Simulation summary

Within optB88-vdW//rev-vdW-DF2, the reaction Ru(cymene)(tmm)* → Ru(cymene)* + tmm* on Ru(0001) precovered with 5.0 O per nm² (1.59 nm² cell, cymene: p-cymene, tmm: trimethylenemethane) (remark: the same calculation in rev-vdW-DF2 missed its lab check on clean surfaces' barriers; the path may rise further; any barrier to entering the layer is left out; only an estimate, as no saddle converged) is found to have an Ea,app (from the gas-phase reactant) of -0.27 eV.